Computed values

With DFT (r2SCAN), we obtain for Zr₄PdAu (P4/mmm, no. 123) a ρλ along the c-axis of 31.63 10⁻¹⁶ Ω m².

Calculations on V₂Ru₃Cu (P4/mmm, no. 123) with DFT (r2SCAN) yield a ρλ along the c-axis of 22.76 10⁻¹⁶ Ω m².

Calculations on hcp rhodium metal (at 12 GPa) with DFT (LDA) yield a ρλ along the c-axis of 2.552 10⁻¹⁶ Ω m².

With DFT-PBEsol, we obtain for Zr₃In₂Si (P4/mmm, no. 123) (on the lattice of Zr3In2Al) a ρλ along the c-axis of 54.07 10⁻¹⁶ Ω m².

Calculations on LaNi₂P₂ (I4/mmm, no. 139) with DFT (r2SCAN) yield a ρλ along the c-axis of 12.90 10⁻¹⁶ Ω m².

Calculations on TaCuAl (P4/nmm, no. 129) with DFT (r2SCAN) yield a ρλ along the c-axis of 25.64 10⁻¹⁶ Ω m².

With DFT-PBEsol, we obtain for LaAuZn₃ (I4mm, no. 107) a ρλ along the c-axis of 14.68 10⁻¹⁶ Ω m².

Calculations on BaAl2PtAu (I4mm) with DFT (r2SCAN) yield a ρλ along the c-axis of 33.48 10⁻¹⁶ Ω m².

With DFT (r2SCAN), we obtain for TaRu₃Si₂ (P4/mmm, no. 123) a ρλ along the c-axis of 36.15 10⁻¹⁶ Ω m².

With DFT (r2SCAN), we obtain for Mg₂NbZn₃ (P4/mmm, no. 123) a ρλ along the c-axis of 17.64 10⁻¹⁶ Ω m².

Calculations on La₃In₂Ge (P3̄m1, no. 164) with DFT (r2SCAN) yield a ρλ along the c-axis of 27.11 10⁻¹⁶ Ω m².

With DFT-PBEsol, we obtain for VNb₂CN₂ (I4/mmm, no. 139) (on the lattice of TiNb2CN2) a ρλ along the c-axis of 12.93 10⁻¹⁶ Ω m².

Calculations on SrAu2MgSn (I-4m2) with DFT (r2SCAN) yield a ρλ along the c-axis of 15.93 10⁻¹⁶ Ω m².

Calculations on Lu₂PtAl₃ (R3̄m, no. 166) (on the lattice of La2PtAl3) with DFT-PBEsol yield a ρλ along the c-axis of 11.72 10⁻¹⁶ Ω m².

With DFT (r2SCAN), we obtain for HfAlSe (P4/nmm, no. 129) a ρλ along the c-axis of 69.17 10⁻¹⁶ Ω m².

Calculations on LaTi₂Ni (P4/mmm, no. 123) with DFT (r2SCAN) yield a ρλ along the c-axis of 11.17 10⁻¹⁶ Ω m².